Simulation summary

When tetragonal ordered GaSb₀.₅P₀.₅ [I4̄2d] is calculated with HSE06 with spin-orbit coupling where it matters, at 300 K, the valence-band DOS effective mass md* from HSE06 is 0.35 m0.
When monoclinic In₂SiTe₆ [C2/c] is calculated with HSE06 with spin-orbit coupling where it matters, at 300 K, the valence-band DOS effective mass md* from HSE06 is 3.04 m0.
We ran HSE06 with spin-orbit coupling where it matters, at 300 K on monoclinic Cu₃GeP₇ [P2₁/m] and found that its valence-band DOS effective mass md* from HSE06 is 0.89 m0.
We ran HSE06 with spin-orbit coupling where it matters, at 300 K on α-tin tungstate (carriers: holes) and found that its valence-band DOS effective mass md* from HSE06 is 5.62 m0.
We ran HSE06 with spin-orbit coupling where it matters, at 300 K on cubic PtSSn [P2₁3] and found that its valence-band DOS effective mass md* from HSE06 is 1.22 m0.
When monoclinic Ag₂GeHgS₂Se₂ [C2] is calculated with HSE06 with spin-orbit coupling where it matters, at 300 K, the valence-band DOS effective mass md* from HSE06 is 0.85 m0.
When chalcopyrite copper gallium telluride [I4̄2d] is calculated with HSE06 with spin-orbit coupling where it matters, at 300 K, the valence-band DOS effective mass md* from HSE06 is 0.48 m0.
When monoclinic Cu₂In₂S₃Te [C2] is calculated with HSE06 with spin-orbit coupling where it matters, at 300 K, the valence-band DOS effective mass md* from HSE06 is 0.77 m0.
When tetragonal AgGaSe₄Zn₂ [I4̄2m] is calculated with HSE06 with spin-orbit coupling where it matters, at 300 K, the valence-band DOS effective mass md* from HSE06 is 0.77 m0.
We ran HSE06 with spin-orbit coupling where it matters, at 300 K on AgIrS2 [P21/m] and found that its valence-band DOS effective mass md* from HSE06 is 3.54 m0.
We ran HSE06 with spin-orbit coupling where it matters, at 300 K on rhombohedral AsCuGeS [R3m] and found that its valence-band DOS effective mass md* from HSE06 is 0.91 m0.
We ran HSE06 with spin-orbit coupling where it matters, at 300 K on monoclinic AsP₃Sn₂Zn₂ [C2] and found that its valence-band DOS effective mass md* from HSE06 is 0.49 m0.